We ran LAK on r2SCAN geometries on an O atom (neighbours Ga at 1.85 Å (which has 4 O), Ga at 1.89 Å (4 O), In at 2.03 Å (4 O); 2.65 Å from the defect) at an O vacancy (charge +1; the missing O was bonded to 1 In and 2 Ga; nearest metals Ga at 2.2 Å, In at 2.3 Å, Ga at 2.9 Å, In at 2.9 Å and Zn at 3.6 Å) in amorphous InGaZnO4 (remark: not checked against measurements; a learned potential made the glass; this form is never the stable one in HSE06) and found that its contact hyperfine parameter for O-17 is -86.0 MHz, its oxygen-17 principal hyperfine parameter A of smallest magnitude is -76.0 MHz, its intermediate-magnitude principal component of the oxygen-17 hyperfine interaction is -76.0 MHz and its largest-magnitude principal value of the ¹⁷O hyperfine tensor is -106 MHz.
We ran rev-vdW-DF2 on the reaction AlCl* → Al* + Cl* on Al/Ni-terminated NiAl(110) precovered with 10.7 O per nm² (lateral cell area: 0.94 nm²) (remark: this method missed its lab check on clean surfaces' barriers; the surface itself rearranges; only an estimate, as no saddle converged; the clean surface's value is doubtful; the top lies below the separated reactants or products) and found that its ΔΔE_TS (covered − clean, each vs. gas phase) is -1.53 eV.
When the reaction O-H* + MoF6 → O-MoF5* + HF at a full inhibitor layer of ethanol (bound by EtOH + OH* → C2H5O* + H2O; 3.4 per nm²), less one molecule per cell, on non-crystalline SiO2 with 4.1 surface OH groups per square nanometer (1.45 nm² supercell, gas pressure 10 Pa) is calculated with transition-state theory on rev-vdW-DF2//r2SCAN+rVV10 (remark: not checked against measurements; one patch of a glass that a learned potential made; the slab has a lower form; with estimated vibrations), the common logarithm of the net per-site reaction rate in s⁻¹ at 250 °C, competition from other reactions ignored is -5.0, the common logarithm of the net per-site reaction rate in s⁻¹ at 400 °C, competition from other reactions ignored is -4.1 and the common logarithm of the net per-site reaction rate in s⁻¹ at 550 °C, competition from other reactions ignored is -3.5.
We ran RPBE + harmonic transition-state theory on rescaled r2SCAN geometries and vibrations on Ar_{i} migration in Mo (space group Im-3m, cubic) (exposed to argon at 1 bar, assuming the solute remains dilute and no compound precipitates) (remark: not checked against measurements) and found that its common logarithm of the permeability coefficient in atoms per metre per second at 100 °C is -161.6, its common logarithm of the permeability coefficient in atoms per metre per second at 400 °C is -82.9 and its common logarithm of the permeability coefficient in atoms per metre per second at 800 °C is -46.3.